First-principles data

r2SCAN+rVV10//rev-vdW-DF2 run on the reaction AlCpCl* → Al(Cp)* + Cl* on Al-terminated Ni2Al3(10-11) (remark: this method puts whole depositions too far uphill) finished: energy of reaction with all species adsorbed separately = -0.19 eV
r2SCAN on HSE06 geometries run on InGaZnO4 (IGZO) [P2/m, #10], N_O–v_In pair, Ga and Zn ordered in rows, charge +1, spin 1/2, on the In site with 6 O at a mean 2.19 Å and the O site with 1 Ga and 3 In at a mean 2.15 Å, about C1 symmetry, nucleus: In with 6 O at 2.08 to 2.44 Å, 3.32 Å from the atom with the most spin finished: indium-115 quadrupole coupling constant eQV_zz/h = 255 MHz, net spin within the atom's Voronoi cell = 0.011 electrons
r2SCAN with semicore states run on amorphous oxide of Ga and Zn in the atomic ratio 1:1, O atom (bonded to 2 Ga and 1 Zn at 1.80 to 1.96 Å), no defects, quench #8 (remark: such values missed their lab check; a learned potential made the glass) finished: ¹⁷O QCC (C_Q) = 3.79 MHz
DFT (r2SCAN) run on OsAl [Pm-3m, #221], free-standing (110) slab, 2.97 nm thick,, number of atomic layers N = 14 (remark: this method missed its lab check on elements' work functions) finished: work function = 4.88 eV
ωB97M(2) with measured sublimation enthalpies and rev-vdW-DF2's formation energy of the solid run on the reaction 5 MoCl4(g) + 29/3 SiH3N(CH3)2(g) → Mo5Si3(s) + 20/3 SiHCl3(g) + 29/3 CH3NCH2(g) + 16 H2(g) (remark: the same calculation in ωB97M-V missed its lab check) finished: heat of reaction at 298 K (ΔH) = -7.63 eV
PBEsol on HSE06 geometries run on HfO2/SiO2 on s-Si0.75Ge0.25(001) (pseudomorphic to Si), O vacancy with added F (charge -1; 0.6 Å into the amorphous SiO2 from the Si0.75Ge0.25/SiO2 interface at the channel's upper face; nearest its centre are F at 1.0 Å, Si at 1.0 Å and Si at 2.0 Å) in a stack (remark: atoms' shifts narrowly missed their lab check; one small model of the interface; the alloy is an ordered stand-in) finished: defect-induced Si 2p core-level binding-energy shift without final-state effects, for an individual atom 1.0 Å from the defect centre = -0.38 eV, defect-induced Si 2p core-level binding-energy shift without final-state effects, for an individual atom 2.0 Å from the defect centre = -0.68 eV, defect-induced O 1s core-level binding-energy shift without final-state effects, for an individual atom 2.2 Å from the defect centre = -0.68 eV, defect-induced O 1s core-level binding-energy shift without final-state effects, for an individual atom 2.5 Å from the defect centre = -0.26 eV, defect-induced Ge 2p core-level binding-energy shift without final-state effects, for an individual atom 2.9 Å from the defect centre = -0.49 eV, defect-induced Si 2p core-level binding-energy shift without final-state effects, for an individual atom 3.4 Å from the defect centre = -0.19 eV
PBEsol ΔSCF on r2SCAN+rVV10 geometries run on bare Cu(111), surface Cu atom (bonded to 9 Cu, and to C of the adsorbate; level with the adsorbate-free surface's top heavy atom) beside the adsorbed product of the step C5H5* → C5H4* + H* (earlier: Cp is adsorbed alone), coverage 1.14 per nm² (remark: its lab check passed, but had no case like this; the product may have lower forms) finished: Cu 2p3/2 core-level binding energy relative to E_F (calibrated against one experimental peak) = 932.82 eV, Cu 2p3/2 chemical shift referenced to the substrate's own Cu 2p3/2 line = 0.01 eV
HSE06 on r2SCAN geometries run on amorphous 1:1:2 indium-gallium-zinc oxide, In atom (bonded to 5 O; to 6 O without the defect; 2.30 Å from the defect) at an O vacancy (charge +2; the missing O was bonded to 4 In; nearest metals In at 2.3 Å, In at 2.4 Å, In at 2.4 Å, Zn at 2.8 Å and In at 3.3 Å) (remark: such values missed their lab check, which had only other elements; a learned potential made the glass; includes a lasting rearrangement of the glass) finished: ¹¹⁵In quadrupole coupling C_Q (eQV_zz/h) = -186 MHz
r2SCAN+rVV10 run on β-Si3N4(0001) with NH2 at 6.0 × 10¹⁴ cm⁻² and NH at 6.0 × 10¹⁴ cm⁻², reaction Ga-N-H* + Ti(NMe2)4 → Ga-N-Ti(NMe2)3* + HNMe2 (next cycle's ligand exchange; following N-H* + GaMe3 → N-GaMe2* + CH4 and then N-GaMe2* + NH3 → N-GaMe(NH2)* + CH4 and then N-GaMe(NH2)* + NH3 → N-Ga(NH2)2* + CH4; the grafted Ga is bonded to one N and one NH2 of the surface), calculated in a cell of 1.50 square nanometers finished: newly formed Ti–N bond distance in the final state = 2.47 angstrom
hybrid DFT (HSE06) run on baddeleyite (zirconia), Cl_O–Ta_Zr pair, charge +1, spin 1/2, on the O site with 3 Zr at a mean 2.09 Å, about C1 symmetry, nucleus: Zr with 7 O at 2.04 to 2.32 Å, 4.0 Å from the atom with the most spin (remark: hardly checked against measurements for such a metal; the isotropic part lacks core polarization) finished: b(⁹¹Zr) (axial hf coupling, A∥ = a + 2b) = 0.58 MHz
r2SCAN+rVV10 run on initially bare Rh(111), after adsorbing 8.0 I per nm², 0.75 nm² cell (remark: from a provisional projection; r2SCAN+rVV10's magnetism here may be an artefact) finished: mean ICOHP per I–Rh bond, added I with 1 Rh neighbours = -1.77 eV, mean BO(I–Rh) by ICOBI, added I bonded to 1 Rh = 0.34
ωB97X-D3(BJ) run on the gas-phase insertion TaH3Cp2 + SiCl2 → TaH2(SiHCl2)Cp2 finished: entropy of the singlet transition state relative to the separated reactants at 298 K and 1 bar = -176.2 J/(mol K), ΔZPE‡ (singlet, relative to separated reactants) = 6.5 kJ/mol
hybrid DFT (HSE06) run on cubic diamond (carbon), B_C–Si_C pair, charge 0, spin 1/2, about C3v symmetry, nucleus: Si with 3 C at 1.73 Å and 1 B at 1.83 Å, part of the defect, 1.83 Å from the atom with the most spin finished: net spin within the atom's Voronoi cell = 0.192 electrons, net s-electron spin within the atom's projector augmented-wave sphere = 0.019 electrons, atomic p spin population ρ_p (PAW sphere) = 0.144 electrons, d contribution to the site's PAW-sphere spin magnetisation = 0.021 electrons
hybrid DFT (HSE06) run on (N_O + F) near the a-SiO2/a-InGaZnO4 interface (model 2), at a depth of 1.5 Å in amorphous InGaZnO4 from interface 1 (remark: one site in one model) finished: total spin magnetic moment (q = -2) = 0.00 μB
hybrid DFT (HSE06) run on Si vacancy with added 3 H near the interface of HfO2/SiO2 on Si(001), d = 3.0 Å into Si, interface 1: upper Si(001)/SiO2 (remark: one site in one model; this method missed its lab check) finished: isotropic Si-29 hyperfine coupling constant of the atom with the largest spin density, charge state 0 = -279.4 MHz
RPBE//r2SCAN+rVV10 run on otherwise H-covered Ge(110), reaction SiCl3* + H* → SiCl2* + HCl(g) (elimination from an adsorbed fragment; the group's Cl leaves with the other site's H) at two bonded surface atoms (Ge-SiCl3 and Ge-H), 1.36 nm² cell (remark: not checked against measurements; a state with two lone dangling bonds may have a lower, spin-polarized form) finished: energy barrier = 2.17 eV, overall energy barrier including desorption (largest rise from any state to a later one) = 2.17 eV